Calculated properties

Within r2SCAN with HSE06 band edges, P vacancy in Li2Mg2P3O9N (space group P213) is found to have a trap level Et − Ev (-3/-2) of 4.12 eV and a trap depth Ec − Et (-3/-2) of 3.34 eV. Within HSE, the point defect Ti_V in V2O5 (space group Pnma) (Wyckoff site 4c, atomic coordinates 0.07, 0.25, 0.11) is found to have a trap level Et − Ev (+2/+3) of 0.96 eV and a trap depth Ec − Et (+2/+3) of 2.60 eV. The point defect F_Te in ordered AgAlTe1.5S0.5 (space group C2) (on the 2a site, fractional coordinates 0, 0.7, 0) was studied in r2SCAN+rVV10 with HSE06 band edges, where its trap level Et − Ev (-1/+1) equals 1.17 eV and its trap depth Ec − Et (-1/+1) equals 0.98 eV. Within HSE, Mg on Al's site in ScAlTeO6 (space group P-31c) (remark: further charges may be stable) is found to have a trap level Et − Ev (-1/0) of 0.76 eV and a trap depth Ec − Et (-1/0) of 4.53 eV. Within HSE, Zr on Si's site next to interstitial F in α-quartz SiO2 (space group P3221) (remark: Zr_Si–F_i can rearrange into a lower defect) is found to have a trap level Et − Ev (-1/0) of 1.94 eV and a trap depth Ec − Et (-1/0) of 5.85 eV. Within r2SCAN with HSE06 band edges, Zr on Pr's site in BaPr2Sc2O7 (space group P42/mnm) (remark: 4f levels left out) is found to have a trap level Et − Ev (0/+1) of 4.78 eV and a trap depth Ec − Et (0/+1) of 0.40 eV. Within HSE, N on O's site in Bi2MgO6 (space group P42/mnm) (site 4f at 0.3 0.3 0) is found to have a trap level Et − Ev (0/+1) of 1.02 eV and a trap depth Ec − Et (0/+1) of 0.01 eV. The point defect In_Cd in ordered Cd0.5Zn0.5Se (space group I-42d) was studied in HSE, where its trap level Et − Ev (0/+1) equals 1.88 eV and its trap depth Ec − Et (0/+1) equals 0.02 eV. Within HSE, the point defect Li_Sr in ordered Ba1.5Sr0.5ZnWO6 (space group R3m) is found to have a trap level Et − Ev (-1/+1) of 0.89 eV and a trap depth Ec − Et (-1/+1) of 3.59 eV. Within HSE, the point defect V_Te in ordered MgTe0.25Se0.5S0.25 (space group P-4m2) (remark: further charges may be stable) is found to have a trap level Et − Ev (0/+2) of 1.28 eV, a trap depth Ec − Et (0/+2) of 1.58 eV, a trap level Et − Ev (-1/0) of 2.51 eV and a trap depth Ec − Et (-1/0) of 0.35 eV. The point defect Mo_As in cristobalite-type BAsO4 was studied in DD-RSH-CAM, where its trap level Et − Ev (0/+1) equals 4.92 eV and its trap depth Ec − Et (0/+1) equals 4.62 eV. Within r2SCAN with HSE06 band edges, the point defect Cl_O in fluoborite (Mg3BO3F3) is found to have a trap level Et − Ev (-1/+1) of 5.45 eV and a trap depth Ec − Et (-1/+1) of 2.14 eV.